With r2SCAN+rVV10 shifted to the HSE06 gap, we obtain for tetragonal NaMgBi (P4/nmm, tetragonal) an index of refraction at 589 nm for light polarized perpendicular to the c-axis of 4.05 and an index of refraction for c-polarized light (589 nm) of 3.87.
With r2SCAN+rVV10 shifted to the HSE06 gap, we obtain for FeTiTe3 (P21/m) a refractive index at 589 nm at 22° to the c axis of 2.61, a real part of the refractive index at 589 nm with the electric field 22° off the b axis of 3.21 and a refractive index at 589 nm normal to the bc plane of 3.52.
With r2SCAN shifted to the HSE06 gap, we obtain for rhombohedral ScAlCr2S6 (R3, rhombohedral) an index of refraction at 589 nm for light polarized perpendicular to the c-axis of 3.67 and an index of refraction for c-polarized light (589 nm) of 3.69.
With r2SCAN shifted to the HSE06 gap, we obtain for tetragonal Ta4Pt5Ge5 (I-4, tetragonal) an index of refraction at 589 nm for light polarized perpendicular to the c-axis of 5.19 and an index of refraction for c-polarized light (589 nm) of 5.13.
With r2SCAN+rVV10 shifted to the HSE06 gap, we obtain for Rb2Cr2US6 (C2/m) a n(589 nm, E ⊥ ab) of 2.23, a n_b(589 nm) of 2.62 and a n_a(589 nm) of 2.73.
Calculations on CdI2-type VCl2 (P-3m1) with r2SCAN+U+rVV10 shifted to the HSE06 gap yield an index of refraction at 589 nm for light polarized perpendicular to the c-axis of 1.93 and an index of refraction for c-polarized light (589 nm) of 1.85.
Calculations on triclinic LaPdF6 (P-1, triclinic) with r2SCAN shifted to the HSE06 gap yield an index of refraction at 22° to the a-axis for a wavelength of 589 nm of 1.70, a real part of the refractive index at 589 nm with the electric field 37° off the b axis of 1.75 and a real part of the refractive index at 589 nm with the electric field 55° off the b axis of 1.87.
Calculations on orthorhombic Sr2CdAs2 (Cmc2_1, orthorhombic) with r2SCAN+rVV10 shifted to the HSE06 gap yield a n_a(589 nm) of 3.59, a n_b(589 nm) of 3.63 and an index of refraction for c-polarized light (589 nm) of 3.47.
With r2SCAN+rVV10 shifted to the HSE06 gap, we obtain for triclinic C8H5NO2 (P-1, triclinic) an index of refraction at 29° to the a-axis for a wavelength of 589 nm of 1.54, a real part of the refractive index at 589 nm with the electric field 40° off the b axis of 2.03 and a refractive index at 589 nm at 45° to the c axis of 2.76.
With r2SCAN shifted to the HSE06 gap, we obtain for tetragonal CuScOS (P4/nmm, tetragonal) an index of refraction at 589 nm for light polarized perpendicular to the c-axis of 2.91 and an index of refraction for c-polarized light (589 nm) of 2.83.
With r2SCAN shifted to the HSE06 gap, we obtain for Na2TlGdO4 (Fmmm) a n_a(589 nm) of 2.17, a n_b(589 nm) of 2.18 and an index of refraction for c-polarized light (589 nm) of 2.15.
With r2SCAN+U shifted to the HSE06 gap, we obtain for Ca2YMoO6 (C2/m) a refractive index at 589 nm at 31° to the c axis of 2.21, a real part of the refractive index at 589 nm with the electric field 22° off the b axis of 2.21 and an index of refraction at 56° to the a-axis for a wavelength of 589 nm of 2.32.
Calculations on rhombohedral NaCdBr3 (R-3, rhombohedral) with r2SCAN+rVV10 shifted to the HSE06 gap yield an index of refraction at 589 nm for light polarized perpendicular to the c-axis of 1.91 and an index of refraction for c-polarized light (589 nm) of 1.90.
With r2SCAN shifted to the HSE06 gap, we obtain for Ba5Si8O21 (C2/c) a n_b(589 nm) of 1.62, an index of refraction at 3° to the a-axis for a wavelength of 589 nm of 1.62 and an index of refraction at 589 nm almost perpendicular to the ab-plane of 1.64.
With r2SCAN+rVV10 shifted to the HSE06 gap, we obtain for trigonal Gd2SnAt2 (P-3m1, trigonal) an index of refraction at 589 nm for light polarized perpendicular to the c-axis of 1.99 and an index of refraction for c-polarized light (589 nm) of 3.37.
Calculations on PuHI2 (R3m) with r2SCAN+rVV10 shifted to the HSE06 gap yield an index of refraction at 589 nm for light polarized perpendicular to the c-axis of 2.28 and an index of refraction for c-polarized light (589 nm) of 2.23.